SOGGA gives Zr5Te (space group C2/m) (remark: doubtful: it relaxed to a cell whose proportions differ from the given one's by over 8%) a formation energy of -0.29 eV per atom.

DFT (PBEsol) gives BaSrAg₂Sb₂ (barium strontium silver antimonide) (space group P3̄m1) a formation energy of -0.78 eV per atom.

r2SCAN meta-GGA gives Rb₂AgTlI₄ (rubidium silver thallium iodide) (space group P2/m) a formation energy of -1.19 eV per atom.

r2SCAN meta-GGA gives InGa₅N₆ (indium gallium nitride) (space group P3m1) (remark: doubtful: two programs disagree under PBEsol) a formation energy of -0.51 eV per atom.

r2SCAN+D3(BJ) gives La₄BiSbO₄ (space group Cmmm) a formation energy of -2.97 eV per atom.

vdW-DF gives Cs2RbAlF6 (space group Fm-3m) a formation energy of -3.57 eV per atom.

MACE-MPA-0 (machine-learned potential) predicts that the Co-Ni-Fe compound Co₃NiFe₄ (space group Im3̄m) has a formation energy of -0.03 eV per atom.

HSE06 hybrid DFT gives ordered Ba₀.₅Ca₀.₅Au (space group P4/mmm) a formation energy of -0.68 eV per atom.

DFT (PBEsol) gives the Hf-Zr compound HfZr₂ (space group P6̄2m) a formation energy of 0.00 eV per atom.

DFT-LDA gives the Ti-Rh-Al compound TiRhAl₅ (space group P4/mmm) a formation energy of -0.57 eV per atom.

r2SCAN meta-GGA gives BaCaCdS₃ (barium calcium cadmium sulfide) (space group Cmcm) a formation energy of -1.87 eV per atom.

DFT (PBEsol) gives ordered LuTe₀.₅S₀.₅ (space group R3m) a formation energy of -1.61 eV per atom.